Simulation summary

Task: estimate the PBE result for La2Te2BrCl in Pmc21 (1 + 1 superlattice).
Answer: average distance between Br and its 12 nearest neighbours 3.494 Å